Simulation summary

Within MACE-MPA-0 (machine-learned potential), Li2RuO3 [C2/c] (C2 order with 56% unlike pairs) is found to have an atomic volume of 9.2 Å³ per atom.

VMn2GaO6 [R3, No. 146] (under biaxial strain of +1.6% in the (0001) plane, other dimensions fixed) was studied in hybrid DFT (HSE06), where its net magnetic moment μ equals 1.00 Bohr magnetons per atom.